DFT results

When the Pt/Pd(111) surface (T = 250 °C, p = 10000 Pa) is calculated with RPBE (remark: counted from water less hydrogen), the energy of O(ads) is 1.41 eV.